DFT results

When SnSSe (P63mc) is calculated with PBE+D3(BJ) (remark: doubtful), the mean electronic relative permittivity is 10.32.
We ran PBE on Ge3Sn (P-3m1) and found that its formation energy is 0.05 eV per atom.